Simulation summary

## monoclinic AlP [No. 12]
GGA-PBEsol results
cell volume per atom: 21.0 Å³/atom

## trigonal Si5Sn [No. 156], (11-20) facet, 8.0 Å film, hydrogen-capped
LDA results
computed energy band gap: 1.13 eV

## monoclinic GaInSSe [No. 8], 2D sheet, 2 layers
PBE+D3(BJ) results
remark: doubtful
electron affinity χ: 4.23 eV

## monoclinic HfO4Ti [No. 13], Bi_{Ti} center, 16.7% Bi
GGA-PBEsol results
computed largest energy gap near the Fermi level: 1.325 eV
computed gap between the highest occupied and lowest unoccupied levels: 0.139 eV
lab value: HfO4Ti (orthorhombic, Pbcn): optical gap = 3.42 eV (film, as deposited, indirect allowed transition, XPS Hf:Ti 0.48:0.52, optical absorption)